DFT results

We ran r2SCAN on CoNi₇Si₈ (P1̄) and found that its mean onsite force constant of the cobalt atoms is 224 N/m, its mean onsite force constant of the nickel atoms is 179 N/m and its mean onsite force constant of the silicon atoms is 179 N/m.
When Rb₂Al₂Sb₂O₇ (P3̄m1) is calculated with r2SCAN, the Rb RMS displacement per axis at 298 K is 0.125 Å, the Al RMS displacement per axis at 298 K is 0.094 Å, the Sb RMS displacement per axis at 298 K is 0.097 Å and the O RMS displacement per axis at 298 K is 0.120 Å.
When Ba₂LuInSe₅ (Cmc2₁) is calculated with r²SCAN+rVV10 and r²SCAN, the C44 is 20.8 GPa, the C55 is 33.9 GPa and the C66 is 26.2 GPa.
We ran r2SCAN on BaMg₃(P₂O₇)₂ (P2₁/c) (at T = 300 K) and found that its percentage ratio of third-order to harmonic forces under classical thermal sampling is 13, its percentage contribution of four-phonon processes to the scattering of heat-carrying phonons is 5 and its coherence contribution to lattice thermal conductivity in percent is 15.
When conduction-band electrons in CsCa(CO₃)F (P6̄2m) is calculated with HSE06 + SOC, the S (900 K, doping 1e+18 cm⁻³) is -558 μV K⁻¹, the S (900 K, doping 1e+19 cm⁻³) is -361 μV K⁻¹, the S (900 K, doping 1e+20 cm⁻³) is -174 μV K⁻¹ and the S (900 K, doping 1e+21 cm⁻³) is -29 μV K⁻¹.
When AlPO4 (P21) is calculated with r2SCAN, the frequency of the strongest IR mode is 1107 cm⁻¹, the intensity of the strongest IR band is 1048 km/mol, the total IR intensity is 4523 km/mol and the ωLO,max is 1282 cm⁻¹.
When trigonal Cr₂S₃ (at T = 600 K) is calculated with r2SCAN, the lattice thermal conductivity κL in the a direction is 7.1 W/(m K), the lattice thermal conductivity along [010] is 7.1 W/(m K) and the LTC along the c-axis is 4.8 W/(m K).
We ran r2SCAN on MgTiSiO₅ (Cc) and found that its vibrational free energy at 50 K is 84 meV atom⁻¹, its vibrational free energy at 100 K is 83 meV atom⁻¹, its vibrational free energy at 200 K is 77 meV atom⁻¹, its vibrational free energy at 298 K is 64 meV atom⁻¹, its vibrational free energy at 600 K is -7 meV atom⁻¹ and its vibrational free energy at 1000 K is -155 meV atom⁻¹.